Calculated properties

Q: What does PBE give for La$_{2}$PbS$_{4}$ [I$\bar{4}$2d] (uniaxial strain ∥ [110]: -3%)?
A: The ⟨ε$_{⊥}$⟩ is 1.316 %.

Task: estimate the B3LYP result for kochkarite (PbBi4Te7) [P-3m1] (at 4 GPa) (remark: doubtful: the step to a band edge, which was taken from another method's bands, may not hold here).
Answer: calculated minimum direct energy gap 0.954 eV
As measured, PbBi4Te7 (P-3m1) at ambient pressure has a band gap of 0.2 eV.

Task: estimate the LAK result for CuMnSe$_{2}$ [R$\bar{3}$m].
Answer: magnetic moment per atom 1.0 μ_B/atom

Q: What does PET-OMat-S (machine-learned potential) give for SnGeSiS$_{6}$ [Cc] ((001) plane strained biaxially by -2%)?
A: The average volume per atom is 25 Å3/atom.